Simulation summary

crystal & symmetry & system & method & result & expt. \\
\hline
K2YBiTe4 & P2/m & (111) surface & r2SCAN+rVV10 & valence band maximum below the vacuum level 4.83 eV & - \\
NaPt₃In₅Ga & P-3m1, No. 164 & - & HSE06 hybrid DFT & calculated band-gap energy 0.00 eV & - \\
Sc3MgN & Pm-3m & - & r2SCAN meta-GGA & K0 96 GPa & - \\
GaAl & P4/nmm & - & revTPSS & heat of formation -0.01 eV/atom & - \\
SnO & P4/ncc, No. 130 & (001) facet & HSE06, as a correction to r2SCAN+rVV10 & ionisation energy calculated with HSE06 4.43 eV; depth of the HSE06 conduction band edge below the vacuum level at the most stable surface 2.98 eV & SnO (P4/nmm): ionisation energy = 4.65 eV (film, p-type, measured in air, photoelectron spectroscopy in air), electron affinity = 3.8 eV (printed film about 4 nm thick, UPS) \\
LaNiInH₂ & Amm2, No. 38 & - & r2SCAN meta-GGA & net spin moment 0.00 Bohr magnetons per atom & - \\
RuRh & Pmma, No. 51 & - & r2SCAN meta-GGA & crystallographic density Dx 12.46 g/cm3; formation energy ΔEcp relative to the most competing phases 38 meV/atom; cohesive energy 5.84 eV/atom; N(EF) 1.08 per eV per atom & - \\
Hf₁₉Os₂₅Ga₁₁ & I4, No. 79 & - & r2SCAN meta-GGA & heat of formation -0.61 eV/atom & - \\